Simulation summary

According to ωB97M-V//ωB97X-D3(BJ), dissociative electron attachment to gas-phase ZnCl(OCH$_2$CF$_3$) yielding Cl⁻ and Zn(OCH$_2$CF$_3$) (remark: not checked against measurements) has a reaction threshold energy from thermochemistry at 0 K of 0.89 eV.

According to CCSD(T)//ωB97X-D3(BJ), Cl⁻ formation from gaseous SiCl$_2$(NH$_2$) by electron-induced ion-pair dissociation, leaving SiCl(NH$_2$)⁺ (remark: not checked against measurements) has a reaction threshold energy from thermochemistry at 0 K of 8.12 eV.

At the r²SCAN-D4//ωB97X-D3(BJ) level, F⁻ formation from gaseous RhF(NH$_2$) by electron-induced ion-pair dissociation, leaving Rh(NH$_2$)⁺ (remark: not checked against measurements; a ground state's spin is unsure) shows a reaction threshold energy from thermochemistry at 0 K of 8.56 eV.

At the CCSD(T)//ωB97X-D3(BJ) level, the fragmentation of an isolated AlCl₂(OH₂) molecule into AlCl₂⁻ and H₂O upon electron attachment (remark: not checked against measurements) shows a reaction threshold energy from thermochemistry at 0 K of -1.53 eV.

At the r²SCAN-D4//ωB97X-D3(BJ) level, electron-impact cracking of HC$_3$N gas to NCCC⁺ + H + 2e⁻ (parent molecule: cyanoacetylene) shows a reaction threshold energy from thermochemistry at 0 K of 16.98 eV.

According to PBE0-D3(BJ)//ωB97X-D3(BJ), the AlBr$_3$⁻ + CO⁺ ion-pair channel of gas-phase AlBr$_3$(CO) under electron impact (remark: not checked against measurements) has a reaction threshold energy from thermochemistry at 0 K of 12.89 eV.

At the CCSD(T)//ωB97X-D3(BJ) level, the gas-phase dissociative ionization e⁻ + GeMeBr → GeBr⁺ + CH3 + 2 e⁻ (remark: not checked against measurements) shows a reaction threshold energy from thermochemistry at 0 K of 9.98 eV.

According to ωB97M-V//ωB97X-D3(BJ), the gas-phase dissociative electron attachment e⁻ + TeH(NHMe) → TeH + NHMe⁻ (remark: not checked against measurements) has a reaction threshold energy from thermochemistry at 0 K of 1.45 eV.